V_S–Cl complex near the a-HfO2/1L-WS2 interface, at a depth of 1.5 Å in single-layer WS2 from interface 1 / r²SCAN+rVV10 (remark: one site in one model; shallow levels aren't counted; includes a wider rearrangement of the stack; its depth differs with its charge) / q_stable at EF = EV(monolayer WS2): 1 e / charge state with the lowest formation energy for EF at the CBM of ML WS2: -2 e